Computed values

Task: estimate the DFT (r2SCAN) result for Na₂La₂PtO₆ (C2).
Answer: formation energy from the elements -2.4 eV/atom

Task: estimate the DFT (r2SCAN) result for YRh₅SnP₂ (P4/mmm).
Answer: yttrium 4d density of states at the Fermi energy per eV per yttrium atom 0.12, rhodium 4d density of states at the Fermi energy per eV per rhodium atom 0.40, tin 5s density of states at the Fermi energy per eV per tin atom 0.007, tin 5p density of states at the Fermi energy per eV per tin atom 0.10 and phosphorus 3p density of states at the Fermi energy per eV per phosphorus atom 0.093

Q: What does DFT (r2SCAN) give for Ca₄RhPd₂ (R3̄m)?
A: The Rh 4d PDOS per atom integrated over occupied states is 9.0, the rhodium 4d band centre (filled states only, Fermi level at zero) is -1.46 eV, the Pd 4d PDOS per atom integrated over occupied states is 9.7 and the palladium 4d band centre (filled states only, Fermi level at zero) is -2.83 eV.

Q: What does r2SCAN+rVV10 give for CsEuMgSe3 (Cmcm)?
A: The volume per atom is 32 Å^3/atom.

Q: What does r2SCAN with spin–orbit coupling give for Na₂SrZnSb₂ (Pmc2₁)?
A: The valence-band split-off energy is 0.59 eV, the hole-band spin splitting is 0.00 meV, the valence-band spin-splitting constant is 0.08 eV Å, the conduction band spin-splitting energy is 0.00 meV and the conduction-band spin-splitting constant α is 0.29 eV Å.

Q: What does r2SCAN+rVV10 give for Rb2RaO2 (P21/c)?
A: The volume per atom is 26 Å^3/atom.

Task: estimate the DFT (r2SCAN) result for Y₂CrAlC (P4/mmm).
Answer: volume-normalized absorption cross section of a small nanosphere in water (400–700 nm) 14 μm²/μm³ and volume-normalized absorption cross section of a small nanosphere in water (700–1350 nm) 5.3 μm²/μm³

Task: estimate the r2SCAN+rVV10 result for Cs₂TlAg₃Cl₆ (P4/mmm).
Answer: formation energy from the elements -1.2 eV/atom